Formula	Symmetry	System	Theory	Calculated VBM–CBM gap [eV]
ScVMo2	P2/m	+3% biaxial strain in the (010) plane	r²SCAN	0.0
TiMo2NbS8	P3m1	-3% uniaxial strain along [1-100], other dimensions held	LDA	0.0